Simulation summary

formula & space group & case & method & remark & result \\
\hline
rhombohedral Ba2BiTaO6 & R-3 & Na replacing Ta, 1 of 4 replaced & MACE-MPA-0 (machine-learned potential) & - & substitution energy 8.13 eV \\
tetragonal TaIr2Ga(1 0 0) & I4/mmm & d_slab = 4.0 Å & DFT-LDA & - & density of states within about 0.2 eV of the Fermi level 0.916 states/eV per atom \\
trigonal InSiO3(11-20) & P-31m & d_slab = 9.5 Å & HISS & - & ionization energy 8.43 eV \\
orthorhombic La2Fe2CoPtB4 & C222 & - & DFT-LDA & doubtful: the average over energy may be far from the value at the Fermi level itself, and can even change the other way & density of states within about 0.4 eV of the Fermi level 0.475 states/eV per atom \\
orthorhombic La2GdAl3F18 & Immm & - & r²SCAN & - & magnetic moment 0.29 μB per atom \\
NaAgC2 & P4/mmm & (110) surface, 13.1 Å film & PBEsol+D3 & - & ionization energy 5.39 eV \\
In2PAs & I212121 & Pb substituting for In (site 2 of 3), 1 in 16 & HSE & - & calculated widest gap near the Fermi level 0.318 eV; calculated gap between filled and empty levels 0.000 eV \\
Ca3Pt2In3 & P31m & - & GGA-PBEsol & - & density of states within about 0.4 eV of the Fermi level 0.544 states/eV per atom \\
trigonal Ba3Se2Po(10-10) & P-3m1 & d_slab = 4.1 Å & GGA-PBEsol & - & calculated smallest direct gap 1.102 eV \\
monoclinic Nb3VAs4Te4 & C2 & - & r²SCAN & - & mean distance from Nb to its 9 nearest neighbours 2.841 Å; mean distance from V to its 9 nearest neighbours 2.854 Å \\
hexagonal Ta2RuAl3(10-10) & P63/mmc & d_slab = 13.3 Å & HSE & - & calculated band gap 0.00 eV \\
hexagonal Zr3InN2 & P63/mmc & C replacing N, 1 of 12 replaced & r²SCAN & - & lattice constant a 3.277 Å; lattice constant c 20.26 Å; mean distance from the doped site to its 6 nearest neighbours 2.292 Å; change in volume per atom 0.589 % \\
rhombohedral Mg2CrMn3S8 & R-3m & neutral missing S atom (next to 1 Cr, 1 Mg and 2 Mn), supercell size: 28 atoms & GGA-PBEsol & - & density of states within about 0.4 eV of the Fermi level 0.612 states/eV per atom; spin polarisation near the Fermi level -43.24 %; net spin moment of the cell 21.32 μB; largest spin moment on one atom 3.292 μB \\
cubic PdAuIn2(1 1 0) & Fm-3m & d_slab = 4.7 Å & rev-vdW-DF2 & doubtful: it includes the strain energy of another functional's geometry & surface energy 0.71 J/m² \\
Sr2Au2Al & Fdd2 & (100) surface, 10.8 Å film & HSEsol & - & work function 2.97 eV \\
Sc3Ru2IrAl3 & P-62m & neutral Ru vacancy, 27-atom cell, from the pure elements & SOGGA & - & formation energy 0.97 eV \\